Simulation summary

Formula & Space group & System & Method & Remark & Substitution energy E_sub [eV] \\
\hline
beta-SbO2 & C2/c & Te substituting for Sb (4-fold site), 1 in 12 & rev-vdW-DF2 & doubtful: it includes the strain energy of another functional's geometry & 2.3 \\
Cd2Zn4S3Te3 & #8 & substitutional P impurity at the Te site (P_Te) (site 2 of 3), substitution level 1/9 & r²SCAN & doubtful & 1.0 \\
InAlS3 & #155 & substitutional Zn impurity at the In site (Zn_In), substitution level 1/6 & PBE+D3(BJ) & doubtful: it includes the strain energy of another functional's geometry & 1.1 \\
GaAlAs2 & #1 & substitutional Sn impurity at the Al site (Sn_Al) (site 1 of 3), substitution level 1/6 & WC & doubtful: it includes the strain energy of another functional's geometry & 1.6 \\